Calculated properties

amorphous indium gallium magnesium oxide (In:Ga:Mg = 1:1:1 in atomic ratio) with interstitial hydrogen, independent structural model 3 with 154 atoms / HISS (remark: a learned potential made the glass; the activation energy is too high, to judge by measurements on In-Ga-Zn oxides) / long-range migration barrier from the lowest-energy site, charge state +1 1.53 eV
amorphous indium tin zinc oxide (In:Sn:Zn = 4:1:1 in atomic ratio) with interstitial hydrogen, independent structural model 3 with 150 atoms / HISS (remark: a learned potential made the glass; the activation energy is too high, to judge by measurements on In-Ga-Zn oxides) / long-range migration barrier from the lowest-energy site, charge state +1 1.75 eV
H_i in a-In-W-O (In:W = 14:1), independent structural model 4 with 156 atoms / DD-PBE0 (remark: a learned potential made the glass; the activation energy is too high, to judge by measurements on In-Ga-Zn oxides) / long-range migration barrier from the lowest-energy site, charge state +1 1.16 eV